DFT results

| Formula | Space group | Case | Theory | Result |
|---|---|---|---|---|
| HgCd4Te5 | I-4 | - | PET-OMat-S (machine-learned potential) | lowest ω_opt(Γ) (< 0 if imaginary) 30.54 cm⁻¹ |
| W2MoReS8 (tungsten molybdenum rhenium sulfide) | #25 | - | PBE+D3(BJ) | cell parameter a 3.144 Å; cell length b 12.07 Å; unit cell dimension c 5.453 Å; calculated density 7.272 g cm⁻³; mean nearest-neighbour distance 2.396 Å; min. S–1NN distance 2.375 Å |
| intermetallic Au2Cu2In3Sn | #25 | +1% biaxial strain in the (001) plane | DFT-r2SCAN | near-Fermi-level density of states (DOS, window half-width ≈ 0.2 eV) 0.317 states/eV per atom; energy relative to the unstrained structure 1.212 meV/atom; average in-plane stress (σxx + σyy)/2 (tensile > 0) 1.008 GPa |
| Sb2MnO5 | Cmc21 | - | PBE+U | mean atomic volume 13.7 Å³ per atom |